DFT results

Si(OCH<sub>3</sub>)<sub>4</sub> + HCOOH → Si(OCH<sub>3</sub>)<sub>3</sub>(OCHO) + CH<sub>3</sub>OH (gas-phase protonolysis) | ωB97X-D3(BJ) | ΔS<sub>rxn</sub> at 298 K and 1 bar 5.0 J/(mol K) | ZPE contribution to the enthalpy of reaction -1.4 kJ/mol
gas-phase reaction MoCl4(NCMe)2 + NH3 → MoCl3(NH2)(NCMe)2 + HCl, NCMe: acetonitrile | PBE0-D3(BJ) (remark: not checked against measurements) | entropy of reaction at 298 K and 1 bar 19 J/(mol K)
Sn(CH<sub>3</sub>)<sub>4</sub> + CH<sub>3</sub>OH → Sn(CH<sub>3</sub>O)(CH<sub>3</sub>)<sub>3</sub> + CH<sub>4</sub> (gas-phase protonolysis) | ωB97X-D3(BJ) | ΔS<sub>rxn</sub> at 298 K and 1 bar -3.9 J/(mol K) | ZPE contribution to the enthalpy of reaction -2.9 kJ/mol
gas-phase reaction Hf(N(CH3)2)3Cp + Si(NH2)4 → Hf(N(CH3)2)3(NH2) + Si(NH2)3(cyclo[CHCHCHCHCH]), second reactant: a molecular model of an amino group; surface modeled: silicon nitride | ωB97X-D3(BJ) | ΔS<sub>rxn</sub> at 298 K and 1 bar 67.4 J/(mol K) | ZPE contribution to the enthalpy of reaction -11.9 kJ/mol